Simulation summary

Calculations on rutile TiO$_2$ with 2 Al_Ti and 1 V_O per 8-f.u. cell (lowest-energy configuration found, (110) film strained 50% of the way to the RuO$_2$ lattice, space group Cm, ideal rutile axes with a ≤ b) with PBEsol on r2SCAN+rVV10 geometries (remark: not checked against measurements) yield a site-averaged aa component of the Al Born effective charge tensor of 3.48 e, a mean Born effective charge Z*$_{bb}$ of Al of 3.48 e, a mean cc component of the Born effective charge tensor of Al of 3.51 e, a site-averaged aa component of the Ti Born effective charge tensor of 5.25 e, a mean Born effective charge Z*$_{bb}$ of Ti of 5.25 e and a mean cc component of the Born effective charge tensor of Ti of 6.30 e. Calculations on TiO$_2$:Al (rutile, 4 Al_Ti + 2 V_O in 12 f.u.) (one quasi-random cell, stress-free, space group Pm, the ideal rutile cell's axes a ≤ b) with PBEsol on r2SCAN+rVV10 geometries (remark: not checked against measurements) yield a site-averaged aa component of the Al Born effective charge tensor of 3.16 e, a mean Born effective charge Z*$_{bb}$ of Al of 3.16 e, a mean cc component of the Born effective charge tensor of Al of 3.65 e, a site-averaged aa component of the Ti Born effective charge tensor of 5.25 e, a mean Born effective charge Z*$_{bb}$ of Ti of 5.25 e and a mean cc component of the Born effective charge tensor of Ti of 6.10 e. With PBEsol on r2SCAN+rVV10 geometries, we obtain for rutile TiO$_2$ with 2 Al_Ti and 1 V_O per 16-f.u. cell (most stable configuration found, (001)-oriented film, +2% in-plane biaxial strain, Cm symmetry, axes of the ideal rutile cell, a ≤ b) (remark: not checked against measurements; the rutile cell can't hold a distortion that may lower it) a site-averaged aa component of the Al Born effective charge tensor of 3.90 e, a mean Born effective charge Z*$_{bb}$ of Al of 3.90 e, a mean cc component of the Born effective charge tensor of Al of 3.51 e, a site-averaged aa component of the Ti Born effective charge tensor of 5.26 e, a mean Born effective charge Z*$_{bb}$ of Ti of 5.26 e and a mean cc component of the Born effective charge tensor of Ti of 7.10 e. Calculations on anatase TiO2 with 2 Al for Ti and 1 O vacancy in 8 formula units (lowest arrangement found, (101) film at -2% biaxial strain, space group P-1, the ideal anatase cell's axes) with PBEsol on r2SCAN+rVV10 geometries (remark: not checked against measurements; the anatase cell is partly reconstructed; functionals give different space groups; for one orientation of the dopants) yield a site-averaged aa component of the Al Born effective charge tensor of 3.40 e, a mean Born effective charge Z*$_{bb}$ of Al of 2.80 e, a mean cc component of the Born effective charge tensor of Al of 3.64 e, a site-averaged aa component of the Ti Born effective charge tensor of 5.11 e, a mean Born effective charge Z*$_{bb}$ of Ti of 5.21 e and a mean cc component of the Born effective charge tensor of Ti of 5.00 e. Calculations on rutile TiO2 with 2 Al for Ti and 1 O vacancy in 16 formula units (lowest arrangement found, (110) film strained 50% of the way to the lattice of MoO2, space group Cm, the ideal rutile cell's axes a ≤ b) with PBEsol on r2SCAN+rVV10 geometries (remark: not checked against measurements; the rutile cell can't hold a distortion that may lower it; for one orientation of the dopants) yield a site-averaged aa component of the Al Born effective charge tensor of 3.88 e, a mean Born effective charge Z*$_{bb}$ of Al of 3.88 e, a mean cc component of the Born effective charge tensor of Al of 3.50 e, a site-averaged aa component of the Ti Born effective charge tensor of 5.30 e, a mean Born effective charge Z*$_{bb}$ of Ti of 5.30 e and a mean cc component of the Born effective charge tensor of Ti of 7.09 e.